Computed values

crystal	symmetry	system	functional	remark	result
Sn<sub>3</sub>Cu<sub>2</sub>	-	(0001) slab, thickness of about 13 Å, with substitution of the outermost Sn by In	DFT (r2SCAN)	doubtful	near-Fermi-level density of states (DOS, window half-width ≈ 0.2 eV) 0.391 states/eV per atom
(11-20) BiLuO<sub>2</sub> surface	R-3m	3.4 Å slab	mTASK	-	electron affinity (EA) 3.15 eV
(010) ordered Zr<sub>0.5</sub>Ti<sub>0.5</sub>Si<sub>2</sub> surface	P-1	5.0 Å slab	DFT-PBEsol	-	surface energy γ 1.76 J/m^2
(100) Na<sub>2</sub>KP surface	Pmmn	4.9 Å slab	PBEsol+D3(BJ)	doubtful: it includes the strain energy of another functional's geometry	surface energy γ 0.57 J/m^2
Ru<sub>5</sub>Nb<sub>3</sub>Ti<sub>2</sub>	-	(100) slab, ≈13-Å-thick layer, film plane {211} in the underlying cubic frame, outermost Ru exchanged for Ni	DFT-PBEsol	-	mean nearest-neighbour (NN) spacing 2.554 Å; separation of the outermost nuclei along the surface normal 11.15 Å; separation between a replacement atom and the closest atom in the rest of the thin film 2.367 Å
AlGaPdLa	R3m	point defect Tl<sub>Ga</sub>, 1 out of 8	DFT (r2SCAN)	-	near-Fermi-level density of states (DOS, window half-width ≈ 0.4 eV) 0.640 states/eV per atom
BiInRbCsI<sub>6</sub>	F-43m	-	GW (G₀W₀@r2SCAN)	-	calculated band gap 1.15 eV
Ga3AlTeSe3	P3m1	Sb substituting for Te (next to 3 Al), 1 in 6	r2SCAN+D3(BJ)	-	substitution energy E<sub>sub</sub> 1.66 eV
L12 Co<sub>3</sub>V	-	point defect Ni<sub>Co</sub>, 1 out of 24	DFT (r2SCAN)	-	near-Fermi-level density of states (DOS, window half-width ≈ 0.4 eV) 0.795 states/eV per atom
VMo<sub>2</sub>Se<sub>6</sub>	Cm	ultrathin sheet, thickness 1 layer	rVV10	-	formation energy -0.50 eV/atom
ordered AlAs<sub>0.5</sub>Sb<sub>0.5</sub>	Cm	point defect Ge<sub>Sb</sub> (site 2 of 3), 1 out of 8	DFT (r2SCAN)	-	a 7.774 Å; b 25.23 Å; unit cell dimension c 3.808 Å; average distance from the impurity site to the 6 nearest atoms 2.619 Å; relative change in volume per atom -1.692 %
Ga<sub>2</sub>B<sub>4</sub>As<sub>3</sub>Sb<sub>3</sub>	P3m1	point defect Vac<sub>Sb</sub><sup>0</sup> (site 3 of 3), 36-atom simulation cell, with respect to the elemental phases	DFT (LDA)	doubtful: it includes the strain energy of another functional's geometry	defect formation enthalpy ΔH<sub>f</sub> 2.37 eV
MnWTa<sub>2</sub>	Pmma	-	hybrid DFT (HSE06)	-	cell volume per atom 15.5 A^3/atom
Al<sub>3</sub>Zr<sub>12</sub>Hf	P4/mmm	point defect Vac<sub>Zr</sub><sup>0</sup> (site 5 of 5), supercell size: 32 atoms	DFT (r2SCAN)	-	near-Fermi-level density of states (DOS, window half-width ≈ 0.4 eV) 1.024 states/eV per atom
ordered Mg<sub>0.2</sub>Zn<sub>0.8</sub>O	Immm	-	DFT-PBEsol	-	formation energy -1.64 eV/atom
PbIn<sub>2</sub>HgCl<sub>4</sub>	C2/m	-	DFT (r2SCAN)	-	directional harmonic mean hole mass ⟨1/m<sub>h</sub>*⟩⁻¹ 0.654 mₑ
AlGa<sub>6</sub>AsSb<sub>6</sub>	R3m	-	DFT-PBEsol	-	near-Fermi-level density of states (DOS, window half-width ≈ 0.4 eV) 0.050 states/eV per atom
AlCo<sub>2</sub>Si	P4/mmm	-	DFT (r2SCAN)	-	stiffness matrix element C13 169.9 GPa; stiffness matrix element C33 270.3 GPa; stiffness matrix element C44 142.2 GPa; VRH Poisson's ratio 0.271; longitudinal sound velocity v<sub>l</sub> (polycrystalline) 7.506 km s⁻¹; aggregate shear-wave velocity V<sub>S</sub> 4.210 km s⁻¹
SnPb<sub>2</sub>SSe<sub>2</sub>	P-3m1	point defect Sb<sub>Sn</sub>, 1 out of 4	BEEF-vdW	-	calculated energy gap between occupied and unoccupied states 0.000 eV
Ti<sub>4</sub>La<sub>3</sub>CaO<sub>12</sub>	Pm	point defect Vac<sub>O</sub><sup>0</sup> (site 2 of 8), supercell size: 40 atoms	DFT (r2SCAN)	-	largest atomic shift in the host crystal 0.112 Å
(10-10) InAg<sub>2</sub>Ca surface	P6<sub>3</sub>/mmc	12.3 Å slab	DFT (r2SCAN)	-	surface energy γ 0.96 J/m^2
WTa<sub>2</sub>Te<sub>3</sub>S<sub>3</sub>	Cm	-	SG4	doubtful: it includes the strain energy of another functional's geometry	formation energy -0.59 eV/atom
(010) Zr<sub>2</sub>N<sub>2</sub>O surface	C2/m	4.3 Å slab	hybrid DFT (HSE06)	-	electron affinity (EA) 1.89 eV
Hf3Ru4Al	Pmmm	-	DFT-PBEsol	-	cell volume per atom 15.7 A^3/atom
MnTiF6	Fm-3m	(001) surface, 11.9 Å film	DFT-PBEsol	-	largest on-site spin moment 4.315 μ_B
Zr3Co2PdAl3	P-62m	-	hybrid DFT (HSE06)	-	near-Fermi-level density of states (DOS, window half-width ≈ 0.2 eV) 0.399 states/eV per atom
FeNi5W2	I4/mmm	-	hybrid DFT (HSE06)	doubtful: it includes the strain energy of another functional's geometry	mixing energy relative to Fe<sub>3</sub>W and Ni<sub>3</sub>W in the Pm-3m structure 66.20 meV atom⁻¹
Cu<sub>6</sub>Ni<sub>6</sub>La	C2/m	point defect Vac<sub>Ni</sub><sup>0</sup> (10-fold site), 26-atom simulation cell, with respect to the elemental phases	hybrid DFT (HSE06)	doubtful: it includes the strain energy of another functional's geometry	defect formation enthalpy ΔH<sub>f</sub> 1.01 eV
ZrTe	P-6m2	point defect P<sub>Te</sub>, 1 out of 18	hybrid DFT (HSE06)	doubtful: it includes the strain energy of another functional's geometry	substitution energy E<sub>sub</sub> -0.46 eV
AgYSe<sub>2</sub>	P-3m1	-	optB86b-vdW	doubtful: it includes the strain energy of another functional's geometry	formation energy -1.22 eV/atom
Cu3Au-type InNi<sub>3</sub>	-	point defect Bi<sub>In</sub>, 1 out of 8	hybrid DFT (HSE06)	-	near-Fermi-level density of states (DOS, window half-width ≈ 0.4 eV) 0.263 states/eV per atom; spin polarization near E<sub>F</sub> -6.46 %; net spin magnetic moment per cell 11.39 μ_B; largest on-site spin moment 0.605 μ_B
(010) CuYSrS<sub>3</sub> surface	P2<sub>1</sub>/m	7.7 Å slab	DFT (r2SCAN)	-	mean nearest-neighbour (NN) spacing 2.481 Å; slab thickness between the outermost nuclei 7.103 Å; minimum distance between any two atoms 2.200 Å